rVV10 gives WTiS₂Te₂ in P6̄m2 a highest spin magnetic moment among all atomic sites of 0.177 μB.